| Compound | Space group | Case | Theory | Remark | E_form [eV] |
|---|---|---|---|---|---|
| AlC₂SbZr₄ | P6̄m2, no. 187 | neutral point defect Al_Sb, 32-site supercell, all Δμ = 0 relative to the elemental phases | HSE | doubtful: it includes the strain energy of another functional's geometry | 0.16 |
| GeS | Amm2, no. 38 | neutral point defect V_Ge (4-fold site), 24-atom simulation cell, Ge-rich chemical potentials | HSE | doubtful: it includes the strain energy of another functional's geometry | 1.29 |